First-principles data

[r2SCAN molecular dynamics] HfO₂, recoiling Hf atom, baddeleyite, monoclinic angle β = 99°, a < b < c, 7 O nearest neighbours, 192-atom box at 0 K, PKA kicked along [0.39 -0.19 -1], 57° off the direction to a bonded neighbour, path passing 1.2 Å from the O atom 3.5 Å in front, single trajectory with a 42.8 eV PKA (remark: may be off, as a trajectory didn't conserve energy well): kinetic energy of the primary knock-on atom at 92.59 fs = 1.37 eV, kinetic energy of the primary knock-on atom at 138.32 fs = 0.70 eV, kinetic energy of the primary knock-on atom at 208.14 fs = 0.07 eV, kinetic energy of the primary knock-on atom at 309.01 fs = 0.20 eV, kinetic energy of the primary knock-on atom at 462.7 fs = 0.72 eV, kinetic energy of the primary knock-on atom at 695.07 fs = 0.75 eV
[PBEsol on HSE06 geometries] beta-Ga2O3 [C2/m], Ir on Ga's site, charge +1, spin 1/2, on the Ga site with 6 O at a mean 2.00 Å, about Cs symmetry: total spin population on the Ga atoms = 0.01 electrons, total spin population on the Ir atoms = 0.60 electrons, total spin population on the O atoms = 0.39 electrons
[GGA-PBEsol] clean Mo(110) surface, band of the rock of CH3 bonded to C (mixed with the symmetric N-C stretch of CH bonded to two C and N; the 5th highest in wavenumber of 8 such; one mode per cell) at the reacting site after the step SiH3(NiPr2) → SiH3* + NiPr2*, cell area 1.1 nm² (remark: not checked against measurements; the product may have lower forms): IR band intensity per simulation cell (electric field along the surface normal) = 1.1 km/mol
[r2SCAN meta-GGA] TaN [P6̄m2], Sn_{N} defect: Bader charge on Sn = -0.65 e, μ(Sn) = 0 Bohr magnetons, relaxation volume = 21.3 Å³, shortest Sn-Ta interatomic distance = 2.44 angstrom, shortest Sn-N interatomic distance = 2.97 angstrom